Calculated properties

Calculations on N on O's site next to N on O's site in cubic Y2O3 [Ia-3] (charge +2, spin 1, about C2 symmetry, nucleus: Y with 4 O at 2.18 to 2.21 Å and 2 N at 2.36 Å, 2.36 Å from the atom with the most spin) with PBEsol on HSE06 geometries (remark: the isotropic part lacks core polarization) yield an isotropic HFCC of ⁸⁹Y of 5.87 MHz and a ⁸⁹Y uniaxial hyperfine constant (A∥ − a_iso)/2 of -3.46 MHz.
Calculations on an ordered monolayer of the aminosilane C16H37NSi (O-H* + R-SiMe2(NMe2) → O-SiMe2R* + HNMe2, R = dodecyl) on Si(111), with one OH on each top Si atom (2.61 molecules/nm², 1 per cell) with rev-vdW-DF2 (remark: this kind of calculation missed its lab check; such tilts were far too large) yield an angle between the chain axis and the surface normal of 58 °.
With r2SCAN+rVV10, we obtain for the band of the bend of OH bonded to Si (mixed with the Si-O stretch of OH bonded to Si; motion of the slab's own bonds; 7 modes per cell) at the reacting site after the step O-H* + HfCl4 → O-HfCl3* + HCl on OH-terminated 4H-SiC(0001) (one OH per surface Si atom) (1.0 nm² per periodic cell) (remark: an idealized termination; the product may have lower forms) a lowest harmonic frequency in the band of 921 cm^-1, a position of the band's highest-lying mode in the harmonic approximation of 1018 cm^-1, a band position in the harmonic approximation with the electric vector perpendicular to the surface of 1010 cm^-1 and a harmonic frequency ω as probed by a surface-parallel IR field of 980 cm^-1.
With r2SCAN, we obtain for a Zn atom (bonded to 4 O; 3.43 Å from the defect) at an O vacancy holding two H (charge 0; as two H on metals; the missing O was bonded to 2 In, 1 Ga and 1 Zn; nearest metals Zn at 2.1 Å, Ga at 2.1 Å, In at 2.2 Å, In at 2.3 Å and In at 3.4 Å) in amorphous 5:1:3 indium-gallium-zinc oxide (remark: not checked against measurements; a learned potential made the glass; with the core hole its sign may differ) an initial-state zinc 1s core-electron binding energy minus its mean value in the film without defects of 0.05 eV and a defect-induced initial-state shift in the Zn 1s binding energy of the same atom of 0.11 eV.
Calculations on ZrCl4 adsorbed on bare TiC(100) (coverage 0.82 per nm², intact) with vdW-DF2 (remark: the same calculation in r2SCAN+rVV10 missed its lab check) yield a binding energy to the surface (negative if bound) of -2.03 eV.
With r2SCAN, we obtain for an In dangling bond (backed by two As and one O) with added F near the interface of Al2O3 on In-terminated InAs(001) (0.5 Å into the InAs from interface 2, the lower cation-terminated (001) face of InAs against Al2O3) (remark: one site in one model; a nearby site is lower; a lower state of another sort isn't counted; the site was built around H, so may be tight; a lower structure may be missing; the passivant also bonds to other atoms; includes a wider rearrangement of the stack; not checked against measurements) an E_pass (vs. F₂ molecules, E_F at InAs midgap, exothermic if negative) of -3.36 eV and a passivation energy ΔE_pass with HF as precursor and 1/2 H₂ as by-product (negative = exothermic), E_F at midgap of InAs of -0.54 eV.
With PBEsol on HSE06 geometries, we obtain for V_O–B_Si in HfSiO₄ [I4₁/amd] (Q = +2, S = 1/2, point group ~Cs) a spin population summed over all B atoms of -0.01 electrons, a spin population summed over all Hf atoms of -0.01 electrons, a spin population summed over all O atoms of 1.02 electrons and a spin population summed over all Si atoms of 0.00 electrons.
Calculations on the reaction In-O + HBr → In-Br + H-O of one molecule with one In-O bond in In₂O₃ (amorphous) (search over bonds of this kind, lowest result) with PBE0-D3(BJ) on r2SCAN+rVV10 geometries (remark: the same calculation in r2SCAN+rVV10 missed its lab check on reaction energies; a learned potential made the glass; the search is unsure in glasses with a metal; the attacked bond doesn't fully break) yield a ΔE_r with respect to the isolated gas molecule and the empty glass host (exothermic if < 0) of -0.68 eV.
With r2SCAN, we obtain for an In atom (bonded to 6 O; 3.66 Å from the defect) at an O vacancy holding one H (charge +1; as H on metal; the missing O was bonded to 1 In, 1 Ga and 1 Zn; nearest metals Ga at 1.7 Å, In at 2.0 Å, Zn at 3.2 Å, Ga at 3.2 Å and In at 3.7 Å) in amorphous 3:2:1 indium-gallium-zinc oxide (remark: not checked against measurements; a learned potential made the glass; includes a lasting rearrangement of the glass; without the cell's charged background, about 0.2 eV higher per unit of positive charge; with the core hole its sign may differ) an initial-state indium 1s core-electron binding energy minus its mean value in the film without defects of 0.01 eV and a defect-induced initial-state shift in the In 1s binding energy of the same atom of 0.18 eV.
With rev-vdW-DF2 with HSE06 band edges, we obtain for Rh on Zr's site in Pb2ZrTiO6 [R3m] (with the pure elements as reservoirs) (remark: not checked against measurements) a ΔH_f (E_F = E_VBM + E_g/2) of 7.85 eV and a defect charge state q (E_F at midgap) of -1 e.
With rev-vdW-DF2, we obtain for CH₃* on Al/Ir-terminated IrAl(110) precovered with 2.9 PF₃/nm² (slab cell with a surface area of 1.02 nm²) a net QTAIM charge on the adsorbate of -0.18 e, a ΔWF on adsorption of -0.07 eV and a largest harmonic frequency of the adsorbed species of 3035 cm^-1.
Calculations on perovskite SrTiO₃ with 2 Sr replaced by Na and 2 Ti by Ta in a supercell of 8 formula units (single SQS supercell, relaxed to zero stress, Cm symmetry, pseudocubic lattice with a ≤ b ≤ c, monodomain at 0 K, strain clamped) with LDA (remark: the same calculation in r2SCAN+rVV10 missed its lab check; a very soft mode makes the permittivity uncertain along one axis; the cell is polar, so this may be a frozen ferroelectric's response; omits the quantum motion that keeps real SrTiO3 non-polar) yield a directionally averaged static relative permittivity ε_r of 117, a static relative permittivity along the a axis of 95.6, a b-axis static dielectric constant of 127 and a static k value in the c direction of 127.
With RPBE on r2SCAN geometries, we obtain for Cr solute in Os [P6₃/mmc] (remark: the same calculation in r2SCAN missed its lab check on differences between solutes) an equilibrium vacancy-mechanism diffusion activation energy Q, measured from its lowest-energy site of 5.93 eV.
Calculations on an O atom (of a hydroxyl; neighbours In at 2.22 Å (which has 6 O), In at 2.26 Å (6 O), Zn at 2.29 Å (5 O); H at 0.973 Å; 0.97 Å from the defect) at interstitial H (charge +1; as a hydroxyl; nearest metals Zn at 2.3 Å, Zn at 2.5 Å, In at 2.7 Å, In at 2.7 Å and In at 2.7 Å) in amorphous In-Zn oxide (In:Zn = 1:2) (1 eV broadening, energy scale calibrated to ZnO's measured peak) with r2SCAN with half a core hole (remark: such values missed their lab check; a learned potential made the glass) yield an onset energy of the oxygen K-edge NEXAFS spectrum at the 0.25 Mb level of 533.27 eV, an absorption-weighted mean photon energy ⟨E⟩ at the O K edge from 528 to 548 eV of 539.82 eV, a 1st peak energy in O K-XANES (of 4 peaks) of 535.4 eV, a hν at the 2nd of 4 O K-edge absorption maxima of 539.5 eV, an O K-edge XANES peak position (peak 3 of 4) of 541.2 eV and an O K-edge XAS peak position (4th of 4 peaks) of 543.8 eV.
Calculations on an In atom (bonded to 5 O; to 6 O without the defect; 2.34 Å from the defect) at an O vacancy (charge +2; the missing O was bonded to 4 In; nearest metals In at 2.0 Å, In at 2.3 Å, In at 2.3 Å, In at 2.4 Å and Ga at 3.8 Å) in amorphous In-Ga-Zn oxide (In:Ga:Zn = 2:3:1) with LAK on r2SCAN geometries (remark: such values missed their lab check, which had only other elements; a learned potential made the glass; includes a lasting rearrangement of the glass) yield a ¹¹⁵In NQCC (C_Q) of -96 MHz.
With r2SCAN+rVV10//rev-vdW-DF2, we obtain for the reaction Ir(cyclo[CCHCHCHCH])* → Ir* + cyclo[CCHCHCHCH]* on Si-terminated IrSi(011) (axes b < a < c) precovered with 15.3 Si per nm² (slab cell with a surface area of 1.57 nm²) (remark: the same calculation in rev-vdW-DF2 missed its lab check on clean surfaces' barriers; the surface itself rearranges; an adsorbed state may be short-lived; the saddle has no imaginary mode on a rigid slab; the layer is metastable) an activation barrier for the back reaction starting from separately adsorbed products of 1.54 eV.